Computed values

CrNbCN(11-20) slab in R3m, 4.6 Å thick by GGA-PBEsol -> E_surf 2.89 J/m²
Zr3B4(010) slab in Immm, 8.8 Å thick by HSEsol -> near-Fermi-level density of states (DOS, window half-width ≈ 0.2 eV) 0.339 states/eV per atom